Calculated properties

rhombohedral LaSbScTe in R3m, lattice parameters set to LaYSbTe values by GGA-PBEsol -> intrinsic resistivity at 300 K 28.0 micro-ohm cm
rhombohedral Cd₃STe₃Zn in R3m by GGA-PBEsol -> average volume per atom 30.1 Å³ per atom
rhombohedral AlCOY in R3̄m by GGA-PBEsol -> computed E_g^dir 1.082 eV
tetragonal Au₂SnTe₄Zn in I4̄2m by r²SCAN -> average volume per atom 31.6 Å³ per atom